1. MgCd₂Zn₃Se₆ (No. 25): DFT-r2SCAN calculated energy gap 1.61 eV
2. GeV₃C₃Sn (No. 38): DFT-HSE06 V/N 14.5 Å³ per atom
3. TiMoVCrC₂ (No. 99): DFT-PBEsol (remark: without LO-TO splitting) highest Γ-point phonon frequency 728 cm-1
4. NaRhSe₂ (No. 164): DFT-PBEsol directional harmonic mean hole mass ⟨1/mh*⟩⁻¹ 1.358 m_e, G_VRH 30.33 GPa, aggregate Young's modulus Y (VRH) 77.86 GPa, elastic stiffness c11 125.3 GPa, elastic stiffness c12 46.46 GPa
5. VGeSb (No. 107): PET-OMAD-S (machine-learned potential) (remark: without LO-TO splitting) highest Γ-point phonon frequency 232 cm-1
6. Li3RhO4 (Cmmm): OFR2 (remark: not the ground state) density of states N(E) averaged over approximately EF ± 0.2 eV 0.085 states/eV per atom, DOS spin polarization near EF -37.52 %, largest single-site spin moment (m_max) 0.975 μ_B
7. ordered AgGe₀.₅Si₀.₅Te₂ (No. 42): DFT (LDA) ΔEf 0.03 eV atom⁻¹
8. TaTi₂Al₄ (No. 139): MS0 ΔEf -0.27 eV atom⁻¹
9. MoW₂Co (No. 40): PBEsol+SOC magnetic moment per atom 0.32 μ_B/atom
10. LiBS₂ (No. 122): DFT-PBEsol conduction-band effective mass 0.41 m_e
11. Pd₄CuGaAs (No. 123): DFT-r2SCAN (remark: doubtful) density of states N(E) averaged over approximately EF ± 0.2 eV 0.478 states/eV per atom
12. Pd₃InSnSe₂ (No. 166): DFT (LDA) ΔEf -0.44 eV atom⁻¹